First-principles data

We ran r2SCAN ΔSCF on r2SCAN+rVV10 geometries on an N atom (in C2H6N; bonded to 2 C, and to Si of the surface) of reacted Ta(NMe2)5 (split into C8H24N4Ta (on O) and C2H6N (on Si)) on SiO2 (amorphous, dried, strained and exposed Si, free OH: 1.4/nm²) (adsorbed at a surface density of 0.69 × 10¹⁴ per cm²) (remark: its lab check passed, but had no case like this; one small patch, and a learned potential made the glass; the surface is metastable, as it has a lower form; other products may be lower) and found that its N 1s XPS peak position on a binding-energy scale zeroed at the adsorbate-free surface's vacuum level and calibrated with one measured line is 404.49 eV.
We ran r2SCAN ΔSCF on r2SCAN+rVV10 geometries on a surface N atom (bonded to 2 Si, and to Al of the adsorbate; 1.5 Å below the adsorbate-free surface's top heavy atom) beside the adsorbed product of the step N-H* + AlCl3 → N-AlCl2* + HCl on β-Si3N4(0001) termination carrying 6.0 NH2 + 6.0 NH per nm² (adsorbed at a surface density of 0.67 × 10¹⁴ per cm²) (remark: its lab check passed, but had no case like this; the product may have lower forms) and found that its N 1s XPS peak position on a binding-energy scale zeroed at the adsorbate-free surface's vacuum level and calibrated with one measured line is 400.05 eV, its N 1s BE shift from the substrate signal is -0.37 eV, its N 1s BE shift from the substrate line (initial-state part only) is -0.45 eV and its N 1s core-level shift from the substrate line (final-state part only) is 0.08 eV.